Computed values

formula, system, theory, remark, energy relative to 0.625 perovskite BaTiO3 + 0.375 perovskite YAlO3 [meV per formula unit]
perovskite BaTiO3 with 3 Y for Ba and 3 Al for Ti in 8 formula units, "one quasi-random cell, stress-free", HSE06 on r2SCAN+rVV10 geometries, not checked against measurements, 420.3